[HSE06] PdMn₂Ba₆Te₃O₁₈ in P-3m1: crystallographic density Dx = 6.79 g cm⁻³
[PBE] yttrium chromium silicide YCr₂Si₂ in I4/mmm: calculated VBM–CBM gap = 0.00 eV
[PBE] iron cobalt arsenide Fe₃Co₄As in Im-3m: magnetization M = 1.87 μB per atom
[HSE06] Ti2PoO6 in P-31m: calculated VBM–CBM gap = 2.44 eV
[r2SCAN+U] potassium chromium oxide K₂CrO₃ in Cmc2₁: calculated smallest direct band-gap energy Eg,dir = 1.37 eV
[HSE06] BiAgSiTe₄ in I-4: calculated VBM–CBM gap = 0.00 eV
[r2SCAN+U] Co₂AsO₆ in Pnn2: mean atomic volume = 9.1 Å^3/atom
[r2SCAN] yttrium nickel gallium silicide Y₃NiGa₃Si₂ in P-62m: crystallographic density Dx = 5.83 g cm⁻³, signed distance to the hull of all other phases (positive above) = 103 meV atom⁻¹, cohesive energy of the solid = 4.60 eV per atom, total density of states (TDOS) at EF = 0.42 per eV per atom